Computed values

We ran optB88-vdW//rev-vdW-DF2 on CHCHCHCH adspecies on the Si termination of C54 TiSi2(111) (remark: the same calculation in rev-vdW-DF2 missed its lab check) and found that its formation energy ΔEf with respect to gaseous CH4 and H2 is 4.21 eV.
We ran ωB97M-V//ωB97X-D3(BJ) on the gas-phase dissociation Si(CH2Ph)F3⁻ → Si(CH2Ph)F2 + F⁻ (remark: not checked against measurements; the ion is at best metastable) and found that its dissociation energy at 0 K is 3.06 eV.
When a Zn atom (neighbours O at 2.02, 2.06, 2.06, 2.11 and 2.12 Å; nearest metal Zn at 2.81 Å) in amorphous mixed oxide of indium, gallium and zinc in the atomic proportions 5:1:6 (quenched, defect-free, sample ID 3) is calculated with LAK ΔSCF on r²SCAN geometries (remark: not checked against measurements; a learned potential made the glass), the Zn 2p core-level binding energy shift relative to the Zn average in the defect-free film is -0.12 eV.
When the reaction O-H* + MoCp2H2 → O-MoH(C5H5)2* + H2 (MoCp2H2 = bis(cyclopentadienyl)dihydridomolybdenum) at a full inhibitor layer of bis(dimethylamino)dimethylsilane (bound by SiMe2(NMe2)2 + H* → SiC4H12N* + C2H7N; 2.1 per nm²), less one molecule per cell, on a-SiO2 with an OH site density of 4.1 sites/nm² (slab cell with a surface area of 1.45 nm²) is calculated with HSE06-D3(BJ)//r²SCAN+rVV10 (remark: not checked against measurements; one patch of a glass that a learned potential made; the reference layer relaxed to a lower form; the slab has a lower form), the reaction energy to the adsorbed products, relative to the separated reactants is -0.19 eV and the reaction energy including product desorption, relative to the separated reactants is -0.09 eV.
We ran PBEsol on tetragonal P42/nmc ZrO2 with La and Nb substituting 6.25% and 6.25% of the cations, respectively (cell and ions relaxed to zero stress, single Zr28La2Nb2O64 SQS cell) (remark: not checked against measurements) and found that its shortest lattice parameter of the pseudocubic cell is 5.096 angstrom, its intermediate pseudocubic lattice parameter is 5.120 angstrom and its length of the longest pseudocubic cell edge is 5.198 angstrom.
When the reaction MoO2Br* + H2 → MoHO2* + HBr on amorphous Si3N4 substrate (NH2 density 4.3/nm², NH density 4.3/nm²) after HBr-eliminating chemisorption of the MoO2Br2 precursor on N-H* to give N-MoO2Br* (surface cell area 1.16 nm², p = 10 Pa) is calculated with transition-state theory on HSE06-D3(BJ)//r²SCAN+rVV10 (remark: not checked against measurements; its edge-sharing tetrahedra may be unusually reactive; one patch of a glass that a learned potential made; the precursor's own reaction is doubtful; the slab has a lower form), the Arrhenius activation energy of the surface reaction starting from the adsorbed state at 250 °C is 1.12 eV, the log k (base 10, k in s⁻¹) for the surface reaction from the adsorbed state at 250 °C is -0.8 and the log10 of the reactive uptake coefficient at 250 °C is -13.3.
When O-deficient site (V_O) with added H close to the a-Al2O3/a-SiO2 interface (a-Al2O3 side of interface 1, d = 0.6 Å) is calculated with HSE06 (remark: one site in one model; includes a wider rearrangement of the stack; not checked against measurements), the energy of reaction for passivation, atoms referenced to H2 molecules, Fermi energy at midgap of a-Al2O3 (negative = exothermic) is -2.18 eV.
We ran r²SCAN+rVV10 on single Al atom on suspended pristine single-layer 1H-MoS2, 6% biaxial tension applied (at the saddle point for penetration through the sheet) and found that its sheet deformation energy is 4.45 eV.
We ran r²SCAN+rVV10 on the reaction Ru(EtCp)2 → C14H17Ru* + H* (by C-H scission; Ru(EtCp)2 = bis(ethylcyclopentadienyl)ruthenium) at a full inhibitor layer of 1,2-ethanedithiol (bound by ethanedithiol → C2H5S2* + ½ H2; 3.2 per nm²), less one molecule per cell, on pristine Ru(0001) (slab cell with a surface area of 1.57 nm²) and found that its transition-state Bader charge of the reacting Ru atom is 0.08 e, its transition-state Bader charge of the reacting C atom is -0.23 e and its transition-state Bader charge of the reacting H atom is 0.00 e.
We ran ωB97M-V//PBE0-D3(BJ) on the gas-phase reaction CH2CCHC(CH2)OH → CH2CCCCH2 + H2O (remark: this method missed its lab check on main-group barriers) and found that its Eyring activation enthalpy at 298 K (single step) is 320.8 kJ mol⁻¹.
When an isolated I⁰–Xe⁰ atom pair (state: lowest found, ratio: interaction energy / unscreened nuclear repulsion energy) is calculated with scalar-relativistic r²SCAN (remark: not checked against measurements), the interatomic screening function at 2.4 Å separation is 0.000171, the interatomic screening function at 2.6 Å separation is 8.47e-05, the interatomic screening function at 2.8 Å separation is 3.69e-05, the interatomic screening function at 3 Å separation is 1.2e-05, the interatomic screening function at 3.25 Å separation is -1.56e-06 and the interatomic screening function at 3.5 Å separation is -5.79e-06.
When an O atom (bonded to 2 In and 1 Ga; to 3 In and 1 Ga without the defect; 3.64 Å from the defect) at interstitial H (charge -1; as a hydroxyl; nearest metals In at 2.3 Å, Zn at 2.4 Å, In at 2.5 Å, Zn at 2.5 Å and In at 2.7 Å) in amorphous In-Ga-Zn oxide (In:Ga:Zn = 4:1:1) is calculated with r²SCAN (remark: such values missed their lab check; a learned potential made the glass; it may ionize in a larger cell; metals trap two of the electrons, and in HSE06 such forms are almost never as stable as charge +1), the oxygen-17 quadrupolar coupling C_Q is 4.81 MHz and the electric field gradient asymmetry parameter is 0.76.
When an O atom (bonded to 1 In and 2 Ga; 3.78 Å from the defect) at an O vacancy (charge +2; the missing O was bonded to 1 Ga and 2 Zn; nearest metals Zn at 2.2 Å, Zn at 2.4 Å, Ga at 2.5 Å, Ga at 2.7 Å and Ga at 2.7 Å) in amorphous InGaZnO4 quenched at 270 K/ps is calculated with LAK on r²SCAN geometries (remark: such values missed their lab check; a learned potential made the glass; includes a lasting rearrangement of the glass), the oxygen-17 quadrupolar coupling C_Q is 4.47 MHz.
When the reaction InCH3(g) → InCH3* (adsorption of a growth species) on clean InP(001)-(2×4) with surface heterodimers (lateral cell area of 2.77 nm²) is calculated with HSE06-D3(BJ)//r²SCAN+rVV10 (remark: not checked against measurements; includes a rearrangement of the surface), the adsorption energy Ead (more negative means stronger binding) is -1.72 eV.
When the oxidation of the Si–H bond in Si(OH)2F-H by HO2⁻ in water (3 additional explicit water molecules, 1 M etchant, stepwise oxidation) is calculated with PBE0-D3(BJ)/SMD//B3LYP-D4 (remark: this method missed its lab check), the Gibbs energy of activation at 25 °C taken as the largest increase from the reactants or any preceding minimum is 56.2 kJ mol⁻¹ and the per-bond log10 TST rate (rate in s⁻¹) for 1 M etchant at T = 25 °C is 2.9.
When the reaction O-H* + Hf(NEtMe)4 → O-Hf(NEtMe)3* + HNEtMe (Hf(NEtMe)4 = tetrakis(ethylmethylamido)hafnium) on wurtzite CoO(0001) with 5.7 bridging OH per nm² (a model of cobalt's native oxide) (1.40 nm² cell, gas at 10 Pa) is calculated with transition-state theory on optB88-vdW//r²SCAN+rVV10 (remark: r2SCAN+rVV10 missed its lab check on sticking probabilities; includes a rearrangement of the surface; this method nearly closes the oxide's gap), the Arrhenius activation energy of the surface reaction starting from the adsorbed state at 250 °C is 0.07 eV and the log k (base 10, k in s⁻¹) for the surface reaction from the adsorbed state at 250 °C is 12.9.
When SiI3N(C(CH3)(NCH3))(CH3)* → Me-amd* + SiI3* on Ni-terminated δ-Ni2Si(100) (b < a < c) (Me-amd: N,N'-dimethylacetamidinate) is calculated with optB88-vdW//rev-vdW-DF2 (remark: the same calculation in rev-vdW-DF2 missed its lab check; a lower, chelated state may have been missed; the path may rise further; only an estimate, as no saddle converged; further bonds break past the saddle), the forward activation barrier from the adsorbed reactant is 0.12 eV.
We ran PBE0-D3(BJ)//ωB97X-D3(BJ) on electron-impact cracking of LuOCl gas to LuO⁺ + Cl + 2e⁻ (remark: not checked against measurements) and found that its minimum energy thermochemically required for the reaction at 0 K is 11.24 eV.
We ran r²SCAN on Si at the coincidence interface of Cu(111) with Si-terminated 3C-SiC(111) (area per solute 0.72 nm², supercell with 13:9 surface cells, rotation angle 13.9°, in-plane strains in SiC of -1.4% and -1.4%) (remark: not checked against measurements; an idealized interface, with no sites tried inside the SiC; the conductor would break within itself first; includes a transfer of charge that parted faces wouldn't have) and found that its surface segregation energy, substitutional solute in bulk Cu to the SiC fracture surface, negative if bound is -0.85 eV.
When the reaction Ir(EtCp)(cod)(g) + 15 (CH3)2NNH2(g) → Ir(s) + 15 CH3NCH2(g) + 15 HCN(g) + 51/2 H2(g) (cod: 1,5-cyclooctadiene) is calculated with CCSD(T) with measured sublimation enthalpies, the ΔrH(298 K) is 18.63 eV.
When SiH3SiH2SiH2* → SiH3SiH2* + SiH2* on Si-terminated NiSi2(111) is calculated with RPBE//rev-vdW-DF2 (remark: not checked against measurements), the ΔrE for separately adsorbed species is -0.17 eV.
We ran rev-vdW-DF2 on CH3O adsorbed on N/Ti-terminated TiN(100) and found that its Bader charge on the adsorbate (net) is -0.58 e, its adsorbate-induced work function change, one adsorbate per 1.07 nm² is 0.17 eV and its highest harmonic vibrational frequency of the adsorbate is 2933 cm-1.
We ran r²SCAN-D4//ωB97X-D3(BJ) on gaseous BBr3(OMe2) (name: tribromo(dimethyl ether)boron) (remark: not checked against measurements) and found that its vertical ionization energy is 8.94 eV, its first adiabatic ionization energy is 8.83 eV, its adiabatic electron affinity (anion is a weakly bound complex of fragments) is 2.24 eV and its vertical photodetachment energy of the anion (loosely associated fragments) is 4.60 eV.
We ran LDA on a 5-layer stack of BN in Ab Ca Ab Ba Ab stacking (stacking listed bottom to top, anions in uppercase) (remark: not checked against measurements) and found that its lattice const. (fixed to the 1L value) is 2.489 angstrom, its electrostatic potential of the top vacuum region relative to the bottom one is -1.2 mV and its out-of-plane dipole moment per unit area P_2D (positive upward) is -0.011 pC/m.